DFT results

According to r²SCAN+rVV10, Zr-site-substituted BaZrO3 in the perovskite structure (6 Hf per 8 f.u.) (one quasi-random cell, stress-free, space group P4/mmm) (remark: not checked against measurements) has an average Ba bond length of 2.950 Å, a minimum Ba bond distance d_min of 2.945 Å, an effective co-ordination number of barium of 12.0, a maximum displacement d_max of Ba from its ideal site of 0.01 Å, an average Hf bond length of 2.084 Å and a minimum Hf bond distance d_min of 2.076 Å.

According to r²SCAN+rVV10, Er-substituted BaTiO3 perovskite (2 Er replacing Ti, 1 O vacancy, 8-f.u. cell) (lowest arrangement found, stress-free, space group P1) (remark: not checked against measurements) has an average Ba bond length of 2.877 Å, a minimum Ba bond distance d_min of 2.737 Å, an effective co-ordination number of barium of 11.0, a maximum displacement d_max of Ba from its ideal site of 0.20 Å, an average Er bond length of 2.214 Å and a minimum Er bond distance d_min of 2.178 Å.